DFT results

1. orthorhombic CaMnNaO₄ (No. 62): r²SCAN+U bulk modulus 69 GPa
2. (110) tetragonal O₄SnTi surface (No. 113): RPBE H₂O adsorption energy (RPBE) -0.48 eV
3. trigonal AlGeW (No. 153): r²SCAN+rVV10 shear modulus 129 GPa, elastic modulus (E) 318 GPa
4. cubic PdTi₂W (No. 225): DFT-r2SCAN D_calc 10.35 g cm⁻³, crystal binding energy relative to isolated atoms 5.63 eV per atom, density of states at the Fermi energy 0.36 per eV per atom